First-principles data

compound  system  method  number of hydrogen bonds accepted from outer-sphere water molecules
aqueous [MoO2(C2H4NO2)(OH)(H2O)]  octahedral, singlet, ligand bound by 1 O on N and 1 carbonyl O, protonated at amide N; ligand, in any protonation state: acetohydroxamate  B3LYP-D4/C-PCM with 12 explicit outer waters  5